Within r²SCAN, hcp Ca [P63/mmc] is found to have a lattice parameter a of 3.934 Å and a lattice constant c of 6.477 Å. In experiments on it, a = 3.988, c = 6.533 Å (hcp).
Within r²SCAN, the O vacancy neighboring the H interstitial in corundum (Al2O3) (net charge -1 e) (remark: such values missed their lab check, which had only other elements) is found to have a defect-induced change in the 2p binding energy of one aluminum atom 3.7 Å from the center of the defect (initial-state model, relative to the perfect crystal) of -0.66 eV.
Within BEEF-vdW on rescaled rev-vdW-DF2 geometries, subsurface interstitial H under the Rh(100) surface (1.7 H atoms/nm², most stable site up to 2.15 Å deep) (remark: the same calculation in rev-vdW-DF2 missed its lab check on pure metals) is found to have a reaction energy ΔE for 1/2 H2(g) → absorbed H (ΔE < 0 exothermic) of 0.49 eV and a ΔE vs. H(ads) of 0.79 eV.
the dissociation of gas-phase AlClI⁺ into AlI⁺ and Cl was studied in ωB97M-V//ωB97X-D3(BJ) (remark: not checked against measurements), where its ΔE_diss(0 K) equals 4.31 eV.